Simulation summary

an O vacancy near the interface of orthorhombic Hf0.5Zr0.5O2(100) on amorphous SiO2, 0.4 Å into the orthorhombic Hf0.5Zr0.5O2 from interface 2, at a site bonded to 1 Hf + 1 Zr | DFT (r2SCAN) (remark: one site in one model; the same calculation in HSE06 missed its lab check) | trap energy above the o-Hf₀.₅Zr₀.₅O₂ valence band maximum, +2/0 transition: 3.79 eV